First-principles data

Hf₃SiO₈ in P-43m | HSE06 | theoretical VBM–CBM gap 6.03 eV
Sr2VO(PO4)2 in Cc | HSE06 | theoretical VBM–CBM gap 2.96 eV
CaPTe₃ in P2₁/c | HSE06 | theoretical VBM–CBM gap 1.77 eV
CeAcBeN3 in P21/m | HSE06 | theoretical VBM–CBM gap 1.56 eV
SrCdGeCl₆ in P4₂nm | HSE06 | theoretical VBM–CBM gap 4.11 eV
Rb2Se2S in Cmc21 | HSE06 | theoretical VBM–CBM gap 1.86 eV
SrMgPt₂Sn in I-4m2 | HSE06 | theoretical VBM–CBM gap 0.00 eV
CaIrPtSi₂ in I-4m2 | r2SCAN | theoretical VBM–CBM gap 0.00 eV
SrZr(PO₄)₂ in C2/m | r2SCAN | theoretical VBM–CBM gap 4.71 eV
CsThS₃ in C2/m | r2SCAN+rVV10 | theoretical VBM–CBM gap 1.85 eV
NaGaBr₃ in P2₁/m | HSE06 | theoretical VBM–CBM gap 4.20 eV
Sr₂RhPdBi₂ in Ibam | r2SCAN+rVV10 | theoretical VBM–CBM gap 0.00 eV
LiTlMoCl6 in C2 | HSE06 | theoretical VBM–CBM gap 1.17 eV
YCrO4F in C2/m | GW (G0W0@r2SCAN) | theoretical VBM–CBM gap 4.81 eV
AcAs in Fm-3m | HSE06 | theoretical VBM–CBM gap 0.42 eV
Mg3BN3 in P63/mmc | HSE06 | theoretical VBM–CBM gap 2.53 eV
Na3NpO4(OH)2·2H2O in P21/c | HSE06 | theoretical VBM–CBM gap 3.60 eV
SrRhGeN in P4/nmm | HSE06 | theoretical VBM–CBM gap 0.00 eV
Sn2TeSe in R-3m | HSE06 | theoretical VBM–CBM gap 0.00 eV
C13H12FNO4 in P-1 | HSE06 | theoretical VBM–CBM gap 3.59 eV
Ca₈AuSb₅ in I-4 | HSE06 | theoretical VBM–CBM gap 1.08 eV
CoIrZnGe in F-43m | r2SCAN | theoretical VBM–CBM gap 0.00 eV
Rb2MnGeTe4 in I-42m | HSE06 | theoretical VBM–CBM gap 1.35 eV
FrScPo₂ in P6₃/mmc | HSE06 | theoretical VBM–CBM gap 1.34 eV
Ba₃S₄Br₂ in C2/c | r2SCAN+rVV10 | theoretical VBM–CBM gap 2.52 eV
Sc₄SiTeSe₂ in P2/m | HSE06 | theoretical VBM–CBM gap 0.00 eV
AgInTeSe in I2₁2₁2₁ | HSE06 | theoretical VBM–CBM gap 0.95 eV
Rb2Al2O(PO4)2 in P-1 | HSE06 | theoretical VBM–CBM gap 6.71 eV
Mg3As2 in P42/nmc | HSE06 | theoretical VBM–CBM gap 1.91 eV [measured: Mg3As2 (cubic, Ia-3): band gap = 2.6 eV]
Cs2Tl2MnCl6 in C2/m | r2SCAN+U+rVV10 | theoretical VBM–CBM gap 3.47 eV
PbHgNpCl₆ in P-31c | HSE06 | theoretical VBM–CBM gap 1.41 eV
C₇H₆N₆O₆ in P-1 | HSE06 | theoretical VBM–CBM gap 2.71 eV